First-principles data

Within LDA, the (100) surface of HfRhPtIn (I-4m2) (6.3 Å film) (remark: doubtful: it includes the strain energy of another functional's geometry) is found to have a γ_surf of 2.19 J m⁻².
Within GGA-PBEsol, KMnF₄ (010) (No. 14) (3.8-Å-thick slab) is found to have a γ_surf of 0.27 J m⁻².
Within PET-OMat-S (machine-learned potential), Ti₃Ru (110) (No. 225) (4.4-Å-thick slab) is found to have a γ_surf of 1.66 J m⁻².
Within r²SCAN, the (100) surface of Mg2InBi (Pmmn) (13.3 Å film) (remark: doubtful: the cells may differ in a second way, such as a distortion that only some of them made, so their differences needn't come from the stated change) is found to have a γ_surf of 0.29 J m⁻².
The (010) surface of Y3Sn7 (Cmmm) (13.1 Å film) was studied in LDA (remark: doubtful: it includes the strain energy of another functional's geometry), where its γ_surf equals 1.25 J m⁻².
Within rVV10, YbGa₂Al₂ (100) (No. 139) (4.1-Å-thick slab) (remark: doubtful: it includes the strain energy of another functional's geometry) is found to have a γ_surf of 0.95 J m⁻².
Tl₂ReCl₂Br₄ (110) (No. 12) (11.5-Å-thick slab) was studied in SCAN+rVV10 (remark: not the ground state; doubtful: it includes the strain energy of another functional's geometry), where its γ_surf equals 0.13 J m⁻².
ScFeSi (100) (No. 139) (7.7-Å-thick slab) was studied in r²SCAN (remark: doubtful), where its γ_surf equals 1.94 J m⁻².
LaPdCd (10-10) (No. 189) (19.8-Å-thick slab) was studied in vdW-DF-cx (remark: doubtful: it includes the strain energy of another functional's geometry), where its γ_surf equals 1.45 J m⁻².
The (100) surface of Ta4In (C2/m) (20.3 Å film) was studied in r²SCAN, where its γ_surf equals 3.44 J m⁻².
PbHfO₃ (11-20) (No. 148) (8.5-Å-thick slab) was studied in rev-vdW-DF2 (remark: doubtful: it includes the strain energy of another functional's geometry), where its γ_surf equals 0.95 J m⁻².
Within r²SCAN, Th₂Al₂C₃ (010) (No. 58) (5.8-Å-thick slab) is found to have a γ_surf of 1.86 J m⁻².